* the reaction NH3* → NH2* + H* on Rh(111) precovered with 2.0 CH2CHCH2 per nm², 1.01 nm² cell: optB88-vdW//rev-vdW-DF2 (remark: not checked against measurements) reaction energy for separately adsorbed reactants and products 0.07 eV
* amorphous InGaZnO_x (In/Ga/Zn molar ratio 1/4/1), In atom (neighbours O at 2.07, 2.12, 2.14, 2.14 and 2.14 Å; nearest metal Ga at 3.29 Å; 4.64 Å from the defect) at an O vacancy (charge +1; the missing O was bonded to 3 Ga; nearest metals Ga at 1.6 Å, Ga at 1.8 Å, Ga at 2.4 Å, Ga at 3.6 Å and Ga at 3.7 Å): HSE06 on r2SCAN geometries (remark: not checked against measurements; a learned potential made the glass; this method's Ga and In couplings were 30 to 70% too small in two measured radicals; the isotropic part lacks core polarization; this form is never the stable one in HSE06) isotropic hyperfine constant A_iso of ¹¹⁵In 60.9 MHz, A_min(¹¹⁵In) (hyperfine principal value of smallest magnitude) 57.9 MHz, principal hyperfine parameter Aii of ¹¹⁵In (second largest in magnitude) 58.4 MHz, principal ¹¹⁵In hyperfine coupling constant of greatest magnitude 66.3 MHz